First-principles data

crystal & space group & method & density of electronic states g(E) within roughly 0.2 eV on either side of the Fermi level [states/eV per atom] \\
\hline
YTiNbIr2 & I-4m2 & r²SCAN+SOC & 0.666 \\